First-principles data

| crystal | symmetry | case | functional | remark | result |
|---|---|---|---|---|---|
| β-Ga2O3 | C2/m | F on O's site next to Li on Ga's site, charge +1, spin 1, on the Ga site with 4 O at a mean 1.84 Å and the O site with 3 Ga at a mean 1.91 Å, about Cs symmetry | PBEsol on HSE06 geometries | - | total spin-up minus spin-down population of the F atoms 0.00 electrons; total spin-up minus spin-down population of the Ga atoms -0.03 electrons; total spin-up minus spin-down population of the Li atoms 0.00 electrons; total spin-up minus spin-down population of the O atoms 2.04 electrons |
| ZrSiO4 | I41/amd | F on O's site next to interstitial H, charge -1, spin 1/2, about C1 symmetry | r²SCAN on HSE06 geometries | - | total spin-up minus spin-down population of the F atoms 0.02 electrons; total spin-up minus spin-down population of the H atoms 0.04 electrons; total spin-up minus spin-down population of the O atoms 0.17 electrons; total spin-up minus spin-down population of the Si atoms 0.03 electrons; total spin-up minus spin-down population of the Zr atoms 0.74 electrons |
| monoclinic ZrO2 | P21/c | F on O's site next to interstitial F, charge -1, spin 1/2, on the O site with 3 Zr at a mean 2.09 Å, about C1 symmetry | hybrid DFT (HSE06) | - | total spin-up minus spin-down population of the F atoms 0.03 electrons; total spin-up minus spin-down population of the O atoms 0.23 electrons; total spin-up minus spin-down population of the Zr atoms 0.73 electrons |
| HfO2 | Pca21 | F on O's site next to Si on Hf's site, charge 0, spin 1/2, on the O site with 3 Hf at a mean 2.10 Å, about C1 symmetry | r²SCAN on HSE06 geometries | this charge is never the stable one; the electron may be partly the host's own | total spin-up minus spin-down population of the F atoms 0.04 electrons; total spin-up minus spin-down population of the Hf atoms 0.05 electrons; total spin-up minus spin-down population of the O atoms 0.31 electrons; total spin-up minus spin-down population of the Si atoms 0.60 electrons |